Calculated properties

crystal & symmetry & method & result \\
\hline
Bi2FePd3O8 & P-1 & r²SCAN+U & electron occupation of the 4d subshell per palladium atom 8.4; E$_F$-referenced center of mass of the occupied Pd 4d partial DOS -2.87 eV; electron occupation of the 2p subshell per oxygen atom 5.0; E$_F$-referenced center of mass of the occupied O 2p partial DOS -3.73 eV \\
Mg15Ag & P-6m2 & DFT-r2SCAN & hyperbolic bandwidth 0.00 eV; average imaginary part of the interband relative permittivity (800–2500 nm) 71 \\
FrBiS$_2$ & R$\bar{3}$m & r²SCAN with spin–orbit coupling & r2SCAN+SOC band gap 1.03 eV \\
C$_{12}$H$_{15}$CuN$_3$O$_5$ & P$\bar{1}$ & r²SCAN+rVV10 & n-type DOS effective mass 11 m_0; effective DOS N$_c$ (T = 300 K) 9.1e+20 per cm³; gap to the next-higher conduction band in the same spin channel 0.59 eV; hole DOS effective mass 19 m_0; VB effective density of states at 300 K 2e+21 per cm³; spacing between the uppermost valence band and the next one of like spin 0.42 eV \\
Sn$_6$As$_2$Se$_3$S & C2/m & r²SCAN+rVV10 & imaginary part of the interband dielectric function at 0.5 eV 55; imaginary part of the interband dielectric function at 0.75 eV 13; imaginary part of the interband dielectric function at 1 eV 7.7; imaginary part of the interband dielectric function at 1.25 eV 9.8; imaginary part of the interband dielectric function at 1.5 eV 20; imaginary part of the interband dielectric function at 2 eV 50 \\
VCl2·2H2O & C2/m & r²SCAN+U+rVV10 & m$_e$* (24° from c*) 1.2 m_0; effective mass of electrons in the [10$\bar{1}$] direction 1.6 m_0; electron mass parallel to the b-axis 23 m_0 \\
Cs$_2$FeCl$_4$ & I4/mmm & DFT-HSE06 & computed band-gap energy 4.02 eV \\
CaCo(AsO$_4$)F & C2/c & r²SCAN+U & spacing between the uppermost valence band and the next one of like spin 0.00 eV \\